First-principles data

Q: What does r²SCAN give for an O atom (bonded to 2 In and 1 Zn; to 2 In, 1 Ga and 1 Zn without the defect; 2.52 Å from the defect) at an O vacancy (charge +2; the missing O was bonded to 2 In and 2 Zn; nearest metals Zn at 1.9 Å, Zn at 2.3 Å, In at 2.3 Å, In at 3.0 Å and Zn at 3.3 Å) in low-density amorphous InGaZnO4 (4.75 g/cm³) (remark: such values missed their lab check; a learned potential made the glass; the structure isn't a minimum in HSE06; includes a lasting rearrangement of the glass)?
A: The oxygen-17 quadrupolar coupling C_Q is 6.32 MHz and the asymmetry parameter η of the electric field gradient tensor is 0.41.